Within r²SCAN-D4//ωB97X-D3(BJ), the ion-pair process e⁻ + Fe(C$_4$H$_6$)(CO) → [Fe(C$_4$H$_6$)]⁻ + [CO]⁺ + e⁻ (gas phase) (ligand: butadiene) (remark: not checked against measurements; a ground state's spin is unsure) is found to have an E$_{th}$ (thermochemical, 0 K) of 15.49 eV.
the gas-phase ion-pair formation e⁻ + MoMe(CO) → Mo(CO)⁺ + CH3⁻ + e⁻ was studied in B2GP-PLYP-D3(BJ)//ωB97X-D3(BJ) (remark: not checked against measurements), where its E$_{th}$ (thermochemical, 0 K) equals 8.92 eV.
Within r²SCAN-D4//ωB97X-D3(BJ), the gas-phase dissociative ionization e⁻ + SiMe2I → SiMeI + CH3⁺ + 2 e⁻ (remark: not checked against measurements) is found to have an E$_{th}$ (thermochemical, 0 K) of 12.65 eV.
Within B2GP-PLYP-D3(BJ)//ωB97X-D3(BJ), the appearance of F⁺ from gaseous SiFCl$_3$ under electron impact (co-products: SiCl$_3$ + 2 e⁻) (remark: not checked against measurements) is found to have an E$_{th}$ (thermochemical, 0 K) of 23.90 eV.